Calculated properties

aminated monoclinic HfO2(001), with 3.8 bridging NH2 and 3.8 bridging OH per nm², F atom (in C4F5; bonded to C; F-C 1.36 Å) of reacted hexafluorobutadiene (split into C4F5 (on O) and F (on Hf)), coverage 0.95 per nm²
functional: r²SCAN on r²SCAN+rVV10 geometries
remark: the surface is metastable, as it has a lower form; other products may be lower; less sure, as electrons probably drifted into a level that the hole pulls down
QTAIM charge of F in the presence of the core hole, including the hole's charge: 0.06 e
adsorbate Bader electron gain in the core-hole state (overstates charge transfer): 0.11

bare TiN (100) substrate, F atom (bonded to C, and to Ti of the surface; one of 2 alike) of intact adsorbed CH2F2, coverage 0.86 per nm²
functional: r²SCAN on r²SCAN+rVV10 geometries
initial-state Bader charge of F (no core hole): -0.68 e